Simulation summary

Calculations on Cr1 Ti2 (space group Cmcm, orthorhombic) ((001) plane strained biaxially by -1.5%) with SOGGA yield a D(E) averaged from about 0.2 eV below to about 0.2 eV above E_F of 1.344 states/eV per atom, an energy relative to the unstrained structure of 3.549 meV/atom and a direction-averaged in-plane stress σ_ip (positive for tension) of -3.087 GPa.
With vdW-DF-C09, we obtain for Mg1 Sc2 Sn1 (space group P4/mmm, tetragonal) a D(E) averaged from about 0.2 eV below to about 0.2 eV above E_F of 1.056 states/eV per atom and a Fermi-surface average of v_F of 2.653 10⁵ m/s.
With rMGGAC, we obtain for Mo1 Nb1 Se1 Te3 (space group P3m1, trigonal) ((0001) plane strained biaxially by -3%) a D(E) averaged from about 0.2 eV below to about 0.2 eV above E_F of 0.313 states/eV per atom, an electron spin polarization in an energy window around E_F of -10.97 % and a maximum spin magnetic moment on a single atom of 0.508 Bohr magnetons.
With LDA, we obtain for C2 Ga1 Ge1 Nb4 (space group P-6m2, hexagonal) a D(E) averaged from about 0.2 eV below to about 0.2 eV above E_F of 0.401 states/eV per atom.
Calculations on Al3 Pt1 (space group Pm-3m, cubic) with r2SCAN+rVV10 yield a D(E) averaged from about 0.2 eV below to about 0.2 eV above E_F of 0.424 states/eV per atom and a Fermi-surface average of v_F of 6.786 10⁵ m/s.
With rSCAN, we obtain for Cu2 Ru1 (space group I4/mmm, tetragonal) a D(E) averaged from about 0.2 eV below to about 0.2 eV above E_F of 0.771 states/eV per atom and a Fermi-surface average of v_F of 4.374 10⁵ m/s.
Calculations on Hg4S2SeTe (space group Cm) (on the lattice of Pb4S2SeTe) with MS0 yield a D(E) averaged from about 0.2 eV below to about 0.2 eV above E_F of 0.124 states/eV per atom.
With HSE06, we obtain for Al1 C2 Hf4 Zn1 (space group P-6m2, hexagonal) a D(E) averaged from about 0.2 eV below to about 0.2 eV above E_F of 0.355 states/eV per atom.
Calculations on Ga1 Sc3 Zn2 (space group P4/mmm, tetragonal) with HSE06 yield a D(E) averaged from about 0.2 eV below to about 0.2 eV above E_F of 0.496 states/eV per atom.
With LDA, we obtain for Ga1 Pd1 Pt2 (space group Fmmm, orthorhombic) a D(E) averaged from about 0.2 eV below to about 0.2 eV above E_F of 0.596 states/eV per atom.
Calculations on L12 NbRh3 ((111) plane strained biaxially by -3%) with LDA yield a D(E) averaged from about 0.2 eV below to about 0.2 eV above E_F of 0.522 states/eV per atom, a Fermi-surface average of v_F of 5.627 10⁵ m/s, an energy relative to the unstrained structure of 57.35 meV/atom and a direction-averaged in-plane stress σ_ip (positive for tension) of -23.27 GPa.
Calculations on Co1 Mn1 Zn4 (space group P4/mmm, tetragonal) with HSE06 yield a D(E) averaged from about 0.2 eV below to about 0.2 eV above E_F of 0.213 states/eV per atom, an electron spin polarization in an energy window around E_F of -6.61 % and a maximum spin magnetic moment on a single atom of 4.253 Bohr magnetons.
With HSE06, we obtain for TaNbCo6 (space group Fm-3m) a D(E) averaged from about 0.2 eV below to about 0.2 eV above E_F of 0.362 states/eV per atom, a G_VRH of 166.9 GPa, a polycrystalline Young's modulus (Hill) of 416.4 GPa, an elastic stiffness coefficient c11 of 444.2 GPa, an elastic stiffness coefficient c12 of 190.3 GPa and an elastic stiffness coefficient c44 of 200.4 GPa.
With LDA, we obtain for Cu1 Ir1 V1 W1 (space group Pmmm, orthorhombic) a D(E) averaged from about 0.2 eV below to about 0.2 eV above E_F of 0.620 states/eV per atom and a Fermi-surface average of v_F of 4.418 10⁵ m/s.
Calculations on Mg1 Ru2 Ta1 (space group Fm-3m, cubic) with WC yield a D(E) averaged from about 0.2 eV below to about 0.2 eV above E_F of 0.755 states/eV per atom and a Fermi-surface average of v_F of 4.071 10⁵ m/s.
With LDA (VWN), we obtain for Hf1 P3 Y2 (space group P-3m1, trigonal) a D(E) averaged from about 0.2 eV below to about 0.2 eV above E_F of 0.270 states/eV per atom.
With OFR2, we obtain for PtNi2Si2 (space group P4/mbm) a D(E) averaged from about 0.2 eV below to about 0.2 eV above E_F of 0.161 states/eV per atom.
Calculations on Co1 Hf2 Ir1 Si4 Zr2 (space group C222, orthorhombic) with BLYP yield a D(E) averaged from about 0.2 eV below to about 0.2 eV above E_F of 0.683 states/eV per atom, an electron spin polarization in an energy window around E_F of -3.50 % and a maximum spin magnetic moment on a single atom of 0.844 Bohr magnetons.
With AM05, we obtain for Ni2 Pd1 Pt1 V2 (space group Pmm2, orthorhombic) ((100) plane strained biaxially by -1.5%) a D(E) averaged from about 0.2 eV below to about 0.2 eV above E_F of 0.829 states/eV per atom, an energy relative to the unstrained structure of 8.192 meV/atom and a direction-averaged in-plane stress σ_ip (positive for tension) of -6.658 GPa.
With PBEsol+D3, we obtain for Bi2 O2 Te1 (space group I4/mmm, tetragonal) ((110) biaxial strain, ε_∥ = +1.6%, ε_⊥ = 0) a D(E) averaged from about 0.2 eV below to about 0.2 eV above E_F of 0.078 states/eV per atom.
With PBEsol, we obtain for Al4 As3 B1 N2 (space group I-4m2, tetragonal) a D(E) averaged from about 0.2 eV below to about 0.2 eV above E_F of 0.231 states/eV per atom.
Calculations on ordered NbAs0.25P0.75 (space group Pmm2, orthorhombic) ((001) plane strained biaxially by -3%) with r2SCAN yield a D(E) averaged from about 0.2 eV below to about 0.2 eV above E_F of 0.165 states/eV per atom, an energy relative to the unstrained structure of 34.85 meV/atom and a direction-averaged in-plane stress σ_ip (positive for tension) of -11.46 GPa.
Calculations on Al3 Cu1 Pt1 Ti1 (space group Pmm2, orthorhombic) with vdW-DF-cx yield a D(E) averaged from about 0.2 eV below to about 0.2 eV above E_F of 0.508 states/eV per atom.
With LDA, we obtain for Ga2 Pt1 Ru1 (space group P4/mmm, tetragonal) a D(E) averaged from about 0.2 eV below to about 0.2 eV above E_F of 0.308 states/eV per atom.